DFT results

- (100)-oriented Pt4Ag5 surface in I4/mmm, 8.5 Å thin film: HSE06 computed E_gap 0.0 eV
- Mg3V2O8 in R-3m: MN12-SX computed E_gap 5.0 eV [measured: Mg3V2O8 (Cmce): optical gap = 3.85 eV (fundamental absorption boundary, optical absorption)]
- Zn2HgS3 in P1: r2SCAN+D3(BJ) volume per atom 19 A^3/atom
- K2Li2ThS4 in C2/m, Se replacing S (next to 1 Li), site fraction 1/16: r2SCAN+rVV10 computed width of the largest electronic gap close to E_F 2.947 eV, computed energy gap between occupied and unoccupied states 2.947 eV
- (001)-oriented PbVO3Cl surface in Pnma, 7.1 Å thin film: PET-MAD-S 1.6 (machine-learned potential) E_surf 0.2 J/m^2
- VSe (vanadium(II) selenide) in Cmcm, Co replacing vanadium, site fraction 1/16: HSE06 ΔE_sub 1.6 eV
- Nb8In in I4/mmm, (110) surface, 20.8 Å film: r2SCAN N(E) within ~0.2 eV of E_F 1.054 states/eV per atom
- SrCo3Ge2 in P6/mmm, Al replacing Ge, site fraction 1/12: HSE06 (remark: doubtful: it includes the strain energy of another functional's geometry) ΔE_sub 0.6 eV
- Ta4Ir in I4/m: PET-MAD-S 1.6 (machine-learned potential) shear modulus (VRH average) 53.75 GPa, isotropic Young's modulus in the Voigt–Reuss–Hill (VRH) scheme 145.8 GPa, elastic constant C11 239.3 GPa, elastic constant C12 116.5 GPa, elastic constant C13 149.2 GPa, elastic constant C33 206.6 GPa
- (100)-oriented SrYSe2F surface in P4/nmm, 6.1 Å thin film: HISS ionisation energy 5.3 eV
- VSnS2Se2 in P-3m1, Ga replacing vanadium, site fraction 1/4: PBEsol+SOC N(E) within ~0.4 eV of E_F 0.400 states/eV per atom, total spin magnetic moment of the cell 2.083 μB, largest local magnetic moment (spin contribution) 0.896 μB, largest absolute orbital contribution to an atom's magnetic moment 0.017 μB
- WVS4 in Pmma: r2SCAN+D3(BJ) lattice parameter a 12.07 Å, length of lattice vector b 3.168 Å, cell length c 5.501 Å, calculated density 5.731 g/cm^3, average nearest-neighbor distance 2.358 Å, average interlayer spacing 6.036 Å
- (110)-oriented SrRhAuGa2 surface in P4/nmm, 8.7 Å thin film: r2SCAN+D3(BJ)-ATM (remark: doubtful) N(E) within ~0.2 eV of E_F 0.386 states/eV per atom
- GdMn4Cu3O12 in Im-3, neutral Gd-on-Cu antisite, 40-atom cell, from the pure elements: r2SCAN (remark: doubtful) formation energy E_f -5.9 eV
- SrPdAgSi2 in I-4m2: r2SCAN computed E_gap 0.0 eV
- Z-phase NbCrN, Se replacing N, site fraction 1/8: r2SCAN lattice parameter a 2.970 Å, cell length c 9.475 Å, average bond length at the dopant site (6 nearest neighbors) 2.879 Å, relative change in volume per atom 25.44 %
- VWRhPt in Pmmm, Cu replacing Pt, site fraction 1/8: r2SCAN lattice parameter a 3.786 Å, length of lattice vector b 3.830 Å, cell length c 3.917 Å, average bond length at the dopant site (12 nearest neighbors) 2.697 Å, relative change in volume per atom -0.626 %
- BaTiO3 (barium metatitanate) in P21/m: GW (G0W0@r2SCAN) computed E_gap 5.7 eV [measured: BaTiO3 (tetragonal, P4mm): band gap = 3.3 eV]
- Ta2W2S7Se in Cm, As substituting for S (site 7 of 7), 1 in 21: LDA N(E) within ~0.4 eV of E_F 0.365 states/eV per atom
- (110)-oriented MgZr2Pt surface in P4mm, 11.7 Å thin film: r2SCAN N(E) within ~0.2 eV of E_F 0.678 states/eV per atom
- Mn3TeO8 in C2/m, neutral vacancy on the O sublattice (site 1 of 3), 36-atom supercell, referenced to the pure elements: HSE06 (remark: not the ground state; doubtful: it includes the strain energy of another functional's geometry) formation energy E_f 2.4 eV
- Ti4Au4AlIn3 in Imm2: SevenNet-0 (machine-learned potential) isotropic aggregate V_S 1.506 km/s, Debye temperature derived from elastic moduli 193.9 K
- (100)-oriented VNi3 surface in Pmmn, 8.1 Å thin film: HSE12s work function Φ 4.8 eV
- YSc2GaN4 in Pm, Ti replacing Sc (site 2 of 2), site fraction 1/8: AM05 (remark: doubtful: it includes the strain energy of another functional's geometry) ΔE_sub 0.9 eV